Crystal	Space group	Functional	Result
Ni₅FeGe₃	Pnma	r²SCAN	density 8.94 g cm⁻³; cohesive energy 4.57 eV atom⁻¹; electronic density of states at the Fermi level N(E_F) 0.47 per eV per atom
OsScPb₂O₆	C2/m	HSE	calculated lowest direct bandgap 2.15 eV